Simulation summary

B20 CoSi (space group P213, cubic) by MACE-MPA-0 (machine-learned potential) -> volume per atom 10.7 Å^3/atom